| crystal | space group | case | method | remark | surface formation energy [J/m^2] |
|---|---|---|---|---|---|
| BRh₆Ti₂(111) surface | No. 225 | 18.0 Å thick film | SCAN+rVV10 | doubtful: it includes the strain energy of another functional's geometry | 2.7 |
| CaAuAl | P4/nmm | (100) surface, 19.3 Å film | r²SCAN+SOC | - | 1.0 |
| As₂Ni₄Sc(001) surface | No. 136 | 9.3 Å thick film | r²SCAN | - | 1.7 |
| Sn2Ge3C | Imm2 | (100) surface, 9.7 Å film | HSE06 | doubtful: it includes the strain energy of another functional's geometry | 0.5 |
| Fe2Pd8Al | C2/m | (001) surface, 11.6 Å film | r²SCAN | - | 1.8 |
| CuS₄Se₄Zr₄(001) surface | No. 216 | 10.4 Å thick film | LDA | doubtful: it includes the strain energy of another functional's geometry | 0.6 |
| PbS₃Sn₂(11-20) surface | No. 164 | 8.2 Å thick film | r²SCAN+rVV10 | doubtful: it includes the strain energy of another functional's geometry | 0.3 |
| AgBaSb(100) surface | No. 109 | 9.4 Å thick film | GAM | doubtful: it includes the strain energy of another functional's geometry | 0.6 |
| Ba2Y2O5 | C2/m | (010) surface, 8.5 Å film | HSE06 | - | 0.7 |
| AsGa₂In₂Sb₃(11-20) surface | No. 156 | 6.6 Å thick film | PBEsol | - | 0.4 |
| As₅GaIn₄(100) surface | No. 82 | 19.0 Å thick film | MS0 | doubtful: it includes the strain energy of another functional's geometry | 0.8 |
| Au₂NpSi₂(100) surface | No. 139 | 4.2 Å thick film | LDA | doubtful: it includes the strain energy of another functional's geometry | 1.5 |
| Cu₂HfS₃(010) surface | No. 11 | 3.6 Å thick film | HSE06 | - | 0.3 |
| N₅ScZr₄(110) surface | No. 87 | 10.1 Å thick film | HSE06 | doubtful: it includes the strain energy of another functional's geometry | 2.4 |
| Hf₆In₂S(111) surface | No. 225 | 15.8 Å thick film | HISS | doubtful: it includes the strain energy of another functional's geometry | 2.2 |
| In₂OTi₆(10-10) surface | No. 164 | 5.1 Å thick film | HSE06 | doubtful: it includes the strain energy of another functional's geometry | 1.8 |
| Al5P2AsSb2 | R3m | (11-20) surface, 8.2 Å film | LDA | doubtful: it includes the strain energy of another functional's geometry | 0.8 |
| BiTeY₂(11-20) surface | No. 166 | 6.6 Å thick film | HSE06 | doubtful: it includes the strain energy of another functional's geometry | 0.9 |
| FeNi₆Pt₂(001) surface | No. 12 | 7.2 Å thick film | EAM (force field) | - | 3.2 |
| GaLa₃Zn₂(100) surface | No. 65 | 7.8 Å thick film | HSE06 | doubtful: it includes the strain energy of another functional's geometry | 0.8 |
| As₂HfLa(11-20) surface | No. 166 | 10.0 Å thick film | optB86b-vdW | doubtful: it includes the strain energy of another functional's geometry | 1.4 |
| TiNbC | R3m | (11-20) surface, 4.6 Å film | r²SCAN | - | 3.1 |
| AlSbTi₄(110) surface | No. 12 | 3.4 Å thick film | HSE06 | doubtful: it includes the strain energy of another functional's geometry | 2.0 |
| Br₂I₄Rb₂Tc(110) surface | No. 12 | 12.3 Å thick film | r²SCAN | - | 0.1 |